First-principles data

* bond scission CH3CH(CH3)OH* → CH3CH(CH3)O* + H* on Mo(110) bearing 1.1 coadsorbed toluene per nm², periodic surface cell of 1.75 square nanometres: r²SCAN+rVV10//rev-vdW-DF2 (remark: the same calculation in rev-vdW-DF2 missed its lab check on clean surfaces' barriers) forward barrier E_a,fwd, referenced to the adsorbed reactant 0.21 eV
* dissociation of adsorbed CH3OH to adsorbed CH3O and H on Ir(111) with 1.9 preadsorbed acetylacetonate ligands per nm², 1.61 nm² cell, acac: acetylacetonate: r²SCAN+rVV10//rev-vdW-DF2 (remark: the same calculation in rev-vdW-DF2 missed its lab check on clean surfaces' barriers; the barrier may be too high, as the path starts above the reactants' lowest state) forward barrier E_a,fwd, referenced to the adsorbed reactant 0.87 eV, transition-state energy relative to the separately adsorbed products 0.74 eV